Calculated properties

HSE06 + SOC run on orthorhombic ZnCaSrSbP [#36], hole carriers finished: Seebeck coefficient (1e+18 cm⁻³ doping, 600 K) = 428 μV/K, Seebeck coefficient (1e+19 cm⁻³ doping, 600 K) = 241 μV/K, Seebeck coefficient (1e+20 cm⁻³ doping, 600 K) = 91 μV/K